compound & space group & functional & result \\
\hline
trigonal In2Mg2Te5 & P-3m1 & r2SCAN+rVV10 & formation energy relative to the convex hull 20 meV per atom; cohesive energy of the solid 3.06 eV/atom; calculated density 5.24 g/cm³; DFT+SOC formation energy -0.674 eV/atom \\
tetragonal CaPd2Sc & P4/mmm & DFT-r2SCAN & Drude plasma frequency 5.64 eV; root mean square (RMS) electron velocity on the Fermi surface 6.88 ×10⁵ m/s; λ × ρ_0 11.3 ×10⁻¹⁶ Ω m²; min. plasma freq. 5.61 eV; highest plasma frequency ω_p in any direction 5.70 eV; ρ_0λ along the best axis 10.6 ×10⁻¹⁶ Ω m² \\